Q: What does GGA-PBEsol give for Ge substituting for Bi in KP2BiSe6 (P21) (1 in 4) (remark: doubtful: it relaxed to a cell whose proportions differ from the given one's by over 8%)?
A: The net spin magnetisation per cell is 0.713 μB and the largest on-site spin moment is 0.056 μB.

Q: What does GGA-PBEsol give for Hf$_{4}$AlGaN$_{2}$ (#10)?
A: The volume is 15.3 Å³ per atom.

Q: What does HSE give for a substitutional cadmium impurity at the silver site in RaAgSF (#129) (1-in-8 replacement) (remark: doubtful: it includes the strain energy of another functional's geometry)?
A: The substitution energy E$_{sub}$ is 0.94 eV.

In experiments on ZnO (P63mc), the band gap is 3.2 eV (bulk).
Task: estimate the HSE result for B1 zinc oxide.
Answer: computed widest band gap in the vicinity of the Fermi level 2.712 eV and computed E$_{LUMO}$ − E$_{HOMO}$ 2.712 eV

Task: estimate the HSE result for RhPt$_{2}$CuNi$_{4}$ (#139).
Answer: computed energy band gap 0.00 eV

Task: estimate the GGA-PBEsol result for a neutral ruthenium antisite on the yttrium site in LaYRu$_{4}$ (#216) (24-atom supercell, elemental reference states).
Answer: E$_{form}$ 3.46 eV

Q: What does r²SCAN give for a substitutional sulfur impurity at the phosphorus site (9-fold site) in YbRh$_{6}$P$_{4}$ (#143) (1-in-12 replacement)?
A: The cell parameter a is 6.984 Å, the length of lattice vector c is 3.715 Å, the mean distance between the dopant and its 9 nearest neighbours is 2.472 Å and the lattice volume change on a per-atom basis is 0.566 %.

Task: estimate the GGA-PBEsol result for a RbCaSb(100) slab (#129) (16.0-Å-thick slab).
Answer: conduction band minimum below the vacuum level 2.31 eV

Q: What does HSE give for a substitutional iodine impurity at the sulfur site in 1T-tantalum disulfide (#164) (doped with 12.5% iodine)?
A: The density of states within about 0.4 eV of the Fermi energy is 0.429 states/eV per atom.

Task: estimate the BEEF-vdW result for an YRh$_{2}$Ga$_{2}$(100) slab (#129) (8.4-Å-thick slab).
Answer: electron work function 4.13 eV

Task: estimate the PET-OMat-S (machine-learned potential) result for a substitutional zirconium impurity at the tantalum site (12-fold site) in Ta$_{3}$B$_{2}$ (#127) (1-in-24 replacement).
Answer: substitution energy E$_{sub}$ 0.95 eV

Q: What does GGA-PBEsol give for a substitutional molybdenum impurity at the palladium site (site 2 of 2) in Pd$_{2}$Al (#62) (doped with 6.25% molybdenum)?
A: The density of states within about 0.4 eV of the Fermi energy is 0.437 states/eV per atom.

Task: estimate the GGA-PBEsol result for a neutral indium vacancy (site 4 of 4) in In$_{9}$Sn$_{2}$Bi (#123) (calculated in a cell of 24 atoms).
Answer: mean radial displacement of the defect's first coordination shell (positive outward) -0.082 Å and maximum displacement of a host atom from its unrelaxed position 0.182 Å

Task: estimate the GGA-PBEsol result for a substitutional mercury impurity at the aluminum site (next to 8 Al and 4 Ti) in TiMoAl$_{6}$ (#123) (1-in-24 replacement).
Answer: substitution energy E$_{sub}$ 0.96 eV

Task: estimate the GGA-PBEsol result for a Ca$_{4}$AlSn$_{3}$(101) slab (#140) (13.3-Å-thick slab).
Answer: computed energy band gap 0.00 eV

Task: estimate the SG4 result for a neutral B interstitial in Ag7Cu (P4/mmm) (32-atom cell, Cu-rich) (remark: doubtful: it includes the strain energy of another functional's geometry).
Answer: E$_{form}$ 1.24 eV